First-principles data

Calculations on the aqueous cleavage of the As-O bond of As(OH)2-OAs(OH)2 (a cluster model of the native oxide of a III-V compound of As) by HCl (extra explicit H2O: 3, etchant: 1 mol/L, preassociated, pathway: direct, no adduct) with PBE0-D3(BJ)/SMD//B3LYP-D4 (remark: this method missed its lab check) yield a Gibbs free energy of activation ΔG‡ at 25 °C for the greatest climb from the reactants or any previously reached minimum of 44.9 kJ mol⁻¹ and a log10(k_Eyring/s⁻¹) per bond at 25 °C with 1 mol/L pre-associated etchant of 4.9.

With HSE06 ΔSCF on r2SCAN geometries, we obtain for a complex of a substitutional germanium dopant and a substitutional tin dopant in Si (charge 0, atom: Si with 3 Si at 2.34 Å and 1 Sn at 2.53 Å, 2.5 Å from the defect) (remark: such values missed their lab check; one k-point can split like atoms by about 0.3 eV; the frozen core may make Si's shifts 10 to 20% too large) a change in silicon 2p binding energy from its perfect-crystal value of -0.16 eV.

With r2SCAN ΔSCF on r2SCAN+rVV10 geometries, we obtain for a C atom (bonded to H, N and C; one of 2 alike) of intact adsorbed pyridine on bare amorphous InGaZnO4 (coverage 0.86 per nm²) (remark: not checked against measurements; one small patch, and a learned potential made the glass) a core-level C 1s binding-energy shift (relative to C bonded to H, N and C in gaseous pyridine) of 0.54 eV, an initial-state part of the C 1s shift (relative to C bonded to H, N and C in gaseous pyridine) of 1.77 eV and a final-state (screening) part of the C 1s shift (relative to C bonded to H, N and C in gaseous pyridine) of -1.23 eV.

With DFT (r2SCAN), we obtain for a Ga atom (bonded to 4 O at 1.78 to 1.95 Å) in amorphous Ga2O3 (defect-free, quenched sample 2) (remark: such values missed their lab check; a learned potential made the glass) a ⁷¹Ga C_Q of 24.4 MHz and a ηQ of 0.38.

Calculations on the reaction HCOOH* + Cl* → HCOO* + HCl* on the Rh(111) surface with harmonic transition-state theory on r2SCAN+rVV10//rev-vdW-DF2 (remark: the same calculation in rev-vdW-DF2 missed its lab check on barriers; the slab's lower magnetic state isn't used) yield a base-10 logarithm of the per-site forward rate constant in s⁻¹ at 200 °C and unit coverages of 3.4, a base-10 logarithm of the per-site forward rate constant in s⁻¹ at 300 °C and unit coverages of 5.2, a base-10 logarithm of the per-site forward rate constant in s⁻¹ at 400 °C and unit coverages of 6.4 and a 300 °C reverse rate constant per site at unit coverages, log10(k/s⁻¹) of 11.5.

With optB86b-vdW on r2SCAN geometries, we obtain for substitutional sodium on the aluminum site in CuAl2 in #140 (remark: not checked against measurements) a defect formation energy of dissolved Na, chemical potentials fixed by bulk Na and bulk Al of 1.02 eV.

With r2SCAN-D4/SMD//B3LYP-D4, we obtain for Si nitride Si-N bond cleavage by HF2⁻ (Si(NH2)2F-NHSiH3 cluster, aqueous phase) (microsolvated by 4 extra waters, 1 mol/L etchant, associative route) (remark: this method missed its lab check; the change with temperature is unreliable; probably overstates the barrier, as another protonated group would leave first; another path, with a much lower barrier, may be taken instead; ωB97M-V's Si-N barriers are far below those from measured etch rates) a decadic logarithm of the Eyring–Polanyi rate per bond in s⁻¹ at 80 °C with etchant at 1 mol dm⁻³ of 5.7.

With CCSD(T)//ωB97X-D3(BJ), we obtain for the TiCl2Br⁻ + Br dissociation channel of electron attachment to an isolated TiCl2Br2 molecule (remark: not checked against measurements; some of this molecule's thresholds have a large triples correction) a thermochemical threshold at 0 K of 1.26 eV.

With HSE06 on r2SCAN+rVV10 geometries, we obtain for tetragonal Hf0.25Zr0.75O2 (P42/nmc) whose O sites are 1.56% vacant, uncompensated (zero stress, one Zr24Hf8O63 special quasirandom structure (SQS)) (remark: not checked against measurements) a calculated Eg (counting any defect levels) of 2.26 eV.

Calculations on the reaction SiH3* → SiH2* + H* on Ni-terminated δ-Ni2Si(100) (axes b < a < c) with harmonic transition-state theory on rev-vdW-DF2 (remark: this method missed its lab check on barriers) yield a log10 of the forward rate constant in s⁻¹ at 200 °C of 9.9, a log10 of the forward rate constant in s⁻¹ at 300 °C of 10.5, a log10 of the forward rate constant in s⁻¹ at 400 °C of 11.0 and a 300 °C reverse rate constant per site at unit coverages, log10(k/s⁻¹) of 12.9.

With DFT (PBEsol), we obtain for Ce-doped tetragonal HfO2 (P42/nmc) with 18.8% of the cation sites substituted (zero stress, one Hf26Ce6O64 special quasirandom structure (SQS)) (remark: the same calculation in r2SCAN+rVV10 missed its lab check; the tetragonal cell is distorted, and is tetragonal only on average) an E − E_Pca2_1 of 13.2 meV per formula unit.

With HSE06 on r2SCAN+rVV10 geometries, we obtain for cation–anion codoped Pca2₁ HfO2 (La on 3.12% of cation sites, F on 1.56% of anion sites) (unstressed, a single quasi-random Hf31LaO63F supercell, uniform P reversal in which polar and spacer layers trade places) (remark: not checked against measurements; may be too low, as this method's own top may lie elsewhere) a polarization switching barrier of 45.1 meV per formula unit.